r2SCAN ΔSCF on r2SCAN+rVV10 geometries gives a surface O atom (bonded to Ga, and to Mo of the adsorbate; 0.2 Å below the adsorbate-free surface's top heavy atom) beside intact adsorbed MoF6 on bare amorphous InGaZnO4 (coverage 0.86 per nm²) (remark: its lab check passed, but had no case like this; one small patch, and a learned potential made the glass; partly dissociated, with a bond stretched by over 18%; a bond of the surface opens; less sure, as electrons probably drifted into a level that the hole pulls down) a binding energy E$_{b}$ of the oxygen 1s level with respect to the vacuum level of the surface without adsorbates (calibrated to one measured line) of 538.10 eV, an E$_{B}$(O 1s) − E$_{B}$(substrate O 1s) of 2.06 eV and a screening component of the substrate-referenced oxygen 1s binding-energy shift of 0.09 eV.
harmonic transition-state theory on r2SCAN+rVV10//rev-vdW-DF2 gives the reaction of adsorbed cyclo[C(C(C)(CH$_{2}$))CCHC(CH$_{2}$)CHCH] with adsorbed O to adsorbed cyclo[C(C(C)(CH$_{2}$))CCC(CH$_{2}$)CHCH] and OH on Ru(10$\bar{1}$5) (remark: the same calculation in rev-vdW-DF2 missed its lab check on barriers; a lower minimum lies just before the saddle) a log₁₀(k$_{1}$/s⁻¹), forward step, per site with θ = 1 for each adsorbed reactant, T = 200 °C of -1.7, a log₁₀(k$_{1}$/s⁻¹), forward step, per site with θ = 1 for each adsorbed reactant, T = 300 °C of 1.0 and a log₁₀(k$_{1}$/s⁻¹), forward step, per site with θ = 1 for each adsorbed reactant, T = 400 °C of 2.8.
r2SCAN+rVV10 gives a vacancy of B beside a vacancy of N in free-standing monolayer h-BN (remark: the carrier is lower when delocalised; such values missed their lab check) a (+1/0) charge transition level above the VBM of -0.78 eV and an ε(+1/0) vs. vacuum of -6.82 eV.
rev-vdW-DF2 predicts that an ordered monolayer of the phosphonic acid C8H19O3P (R-PO(OH)2 → RPO3H* + H*, R = octyl, H* on a surface anion) on bare rutile TiO2(110) (remark: not checked against measurements; sensitive to the slab's thickness; a small difference, which magnifies errors; at one density or more, not every molecule is bonded to the surface; at one density or more, protons moved, so the layer isn't quite the equation's product) has an incremental reaction energy per added molecule (3.49 → 5.23 nm⁻², negative if exothermic) of -1.5 eV.
optB88-vdW//rev-vdW-DF2 predicts that AlI$_{3}$_ads → AlI$_{2}$_ads + I_ads on aluminum-terminated theta-phase CuAl$_{2}$(001) (remark: the same calculation in rev-vdW-DF2 missed its lab check; an earlier saddle may be higher; no saddle was found on the path) has a ΔE$_{max}$ of the proposed path vs. adsorbed reactant of 0.13 eV and an apparent activation energy along the proposed path, relative to the reactant in the gas phase of -2.14 eV.
ωB97M(2) with measured sublimation enthalpies and rev-vdW-DF2's formation energy of the solid predicts that the reaction RuCp2(g) + Al(C2H5)3(g) → RuAl(s) + 2 CpH(g) + 3 C2H4(g) + 1/2 H2(g) (remark: the same calculation in ωB97M-V missed its lab check) has a ΔH(298 K) of reaction of 2.13 eV.
CCSD(T)//PBE0-D3(BJ) gives the gas-phase reaction SbPhCl2 → SbCl2 + Ph (remark: not checked against measurements) a bond dissociation enthalpy, ΔH_298 of 288.5 kJ/mol.
ωB97M-V//ωB97X-D3(BJ) gives the gas-phase dissociative ionization e⁻ + SnH3(NMe2) → SnH3⁺ + NMe2 + 2 e⁻ (remark: not checked against measurements) a thermochemical onset at 0 K of 10.08 eV.
DFT-r2SCAN gives vacancy-mediated aluminum diffusion in VN (vanadium mononitride) [P$\bar{6}$m2] (on V's site, paired with a vacancy of V) (remark: not checked against measurements; a structure wasn't relaxed in its final electronic state) an impurity–vacancy binding energy (positive if attractive) of 0.61 eV.
r2SCAN+rVV10//rev-vdW-DF2 predicts that the elementary step CH$_{3}$CH$_{2}$CHCH$_{2}$* + * → CH$_{3}$CHCHCH$_{2}$* + H* on Mo(110) (remark: the same calculation in rev-vdW-DF2 missed its lab check) has an E$_{a}$ from the adsorbed reactant of 0.39 eV and an apparent activation energy relative to the gas-phase reactant of -1.77 eV.
ωB97M-V without VV10//ωB97X-D3(BJ) gives gaseous ZnMe2(NMe3) (name: dimethyl(trimethylamine)zinc) (remark: not checked against measurements) a rotationally averaged electronic polarisability in the static limit of 15.2 Å³.
rev-vdW-DF2 gives one boron atom substituting for silicon in the uppermost plane of the silicon-terminated (112) face of tetragonal MoSi$_{2}$ (B relaxes off the site) a Δz of B from the topmost clean-surface atoms (positive outward) of -0.98 angstrom, a B offset from the lattice site of 1.61 angstrom, a shortest B–Si distance of 1.97 angstrom, a QTAIM charge of B of -1.58 e and a largest atomic displacement in the host lattice of 0.56 angstrom.
RPBE//r2SCAN+rVV10 predicts that the reaction Si2H6(g) → Si2H5* + H* (dissociative adsorption) at neighbouring atoms of two dimers in one row (bare Ge and bare Ge) on clean Si(001)-2×1 (2.36 nm² cell) (remark: not checked against measurements) has a ΔE$_{ads}$ before reaction (negative if bound) of 0.16 eV.
DFT-PBEsol predicts that a single titanium adatom on one pseudomorphic layer of Ti on Ta(110) (remark: functionals disagree on its spin; the added element's arrangement is assumed) has a d$_{min}$(adatom–Ti) at the lowest-energy adsorption site of 2.12 angstrom, a vertical distance above the outermost atom of the clean surface, at the minimum-energy site of 1.85 angstrom, a net atomic charge from Bader analysis at the most stable site of -0.12 e and an adatom local spin magnetic moment, magnitude, by Hirshfeld analysis at the energetically most favourable site of 0.42 μ_B.
TASK predicts that near-interfacial oxygen vacancy in the GeO$_{2}$/Ge(001) system (4.9 Å into the amorphous GeO2 from interface 2, at a site bonded to 2 Ge) (remark: one site in one model; shallow levels aren't counted) has a thermodynamically stable charge state with the Fermi level at the Ge valence band maximum of 0.00 e and a stable charge state at the Ge CBM of -2 e.
DFT-r2SCAN predicts that an O atom (bonded to 3 Ga and 1 Zn; 2.75 Å from the defect) at an O vacancy (charge +2; the missing O was bonded to 2 Ga and 2 Zn; nearest metals Ga at 2.2 Å, Ga at 2.4 Å, Zn at 2.5 Å, Zn at 2.7 Å and Ga at 3.0 Å) in amorphous ternary oxide containing gallium and zinc in a mole ratio of 5 to 1 (remark: not checked against measurements; a learned potential made the glass; includes a lasting rearrangement of the glass; without the cell's charged background, about 0.2 eV higher per unit of positive charge; with the core hole its sign may differ) has a ΔE$_{B}$(O 1s, initial state) with respect to the pristine-film O average of 1.01 eV and an initial-state O 1s core-level shift (CLS) from the same atom's binding energy in the pristine structure of 0.28 eV.